Simulation summary

At the DFT (LDA) level, F substituting for O (6-fold site) in hexagonal La2O3 (space group P-3m1) (under +1% of biaxial strain in the (0001) plane, 1 in 18) shows a calculated widest gap near the Fermi level of 3.388 eV and a calculated gap between filled and empty levels of 0.000 eV. When undoped La2O3 (P-3m1) is measured, the band gap is 6.0 eV.

At the HSE06@PBE level, ordered Sn0.25Ge0.75O2 (space group P2) shows a calculated widest gap near the Fermi level of 3.482 eV and a calculated gap between filled and empty levels of 3.482 eV.

At the SCAN level, ordered Sn0.2Si0.8C (space group P3m1) shows a calculated widest gap near the Fermi level of 0.872 eV and a calculated gap between filled and empty levels of 0.872 eV.

According to DFT-PBE, a neutral Ti interstitial in beta-Ti4Bi2O11 (periodic cell with 34 atoms) (remark: doubtful: the moment doesn't fit the electron count, so bands are partly filled on this k-mesh) has a calculated widest gap near the Fermi level of 1.779 eV and a calculated gap between filled and empty levels of 0.000 eV. Experimentally, undoped Ti4Bi2O11 (monoclinic, C2/c) has an optical gap of 3.24 eV (powder, UV-Vis diffuse reflectance).

According to MS2, 2H-MoSe2 has a calculated widest gap near the Fermi level of 0.960 eV and a calculated gap between filled and empty levels of 0.960 eV. Experimentally, it has a band gap of 1.1 eV (indirect).

At the DFT (r2SCAN) level, a neutral missing O atom (site 4 of 10) in NbAlLu4O10 (space group Cc) (periodic cell with 32 atoms) shows a calculated widest gap near the Fermi level of 2.354 eV and a calculated gap between filled and empty levels of 1.040 eV.

According to MS2, ordered Ge0.25Si0.75O2 (space group C2) has a calculated widest gap near the Fermi level of 5.199 eV and a calculated gap between filled and empty levels of 5.199 eV.

According to rSCAN, InAlP2 (space group P-4m2) has a calculated widest gap near the Fermi level of 1.754 eV and a calculated gap between filled and empty levels of 1.754 eV. Experimentally, Al0.5In0.5P (alloy, F-43m) has a smallest direct gap of 2.61 eV (film, 6e+17 carriers per cm³, p-type cladding layer in laser structure, photoreflectance).

At the DFT-PBE level, In incorporated on the Lu sublattice in Al3LuO6 (space group R3) (1 out of 4) shows a calculated widest gap near the Fermi level of 4.221 eV and a calculated gap between filled and empty levels of 4.221 eV.

At the HSE06@PBE level, a neutral missing Sn atom in SnO2 (space group I-42d) (periodic cell with 24 atoms) shows a calculated widest gap near the Fermi level of 2.482 eV, a calculated gap between filled and empty levels of 2.482 eV, a net spin moment of the cell of 4 μB and a largest spin moment on one atom of 0.603 μB. In the lab, undoped SnO2 (P42/mnm) shows a band gap of 3.5 eV (approximate).

According to DFT (LDA), a neutral missing In atom (next to 1 As and 3 P) in Al2In2PAs3 (space group R3m) (periodic cell with 32 atoms) has a calculated widest gap near the Fermi level of 0.766 eV and a calculated gap between filled and empty levels of 0.000 eV.

At the WC level, ordered MoS1.75Te0.25 (space group Pm) shows a calculated widest gap near the Fermi level of 0.547 eV and a calculated gap between filled and empty levels of 0.547 eV.